1. magnesium metaborate [C2/c]: r2SCAN average volume per atom 9.1 Å³/atom
2. RuNpMgO6 [Pmmn]: r2SCAN (remark: the magnetic order is undecided) largest site-resolved magnetic moment 1.16 Bohr magnetons, magnetization 0.06 T, unsigned degree of spin polarisation at EF 47 %
3. Al5Fe6Nb [P2/m]: r2SCAN min. optical phonon freq. (Γ point) 133 cm^-1, maximum phonon frequency ω_max at the Gamma point (no NAC) 382 cm^-1
4. Hf5Pt2Ni3Ac4Ge4As2F10 [R3m]: HSE06 calculated direct band gap 1.16 eV, density 9.69 g/cm³, ΔE vs. competing phases 23 meV/atom